Simulation summary

When an O atom (bonded to 2 In, 1 Ga and 1 Zn; 3.53 Å from the defect) at an O vacancy (charge +2; the missing O was bonded to 3 In and 1 Ga; nearest metals In at 2.4 Å, In at 2.6 Å, Ga at 2.7 Å, In at 3.0 Å and Zn at 3.6 Å) in amorphous InGaZnO4 of low density (4.75 g/cm³) is calculated with LAK on r²SCAN geometries (remark: such values missed their lab check; a learned potential made the glass; the structure isn't a minimum in HSE06; includes a lasting rearrangement of the glass), the ¹⁷O NMR quadrupolar coupling parameter C_Q is 1.67 MHz.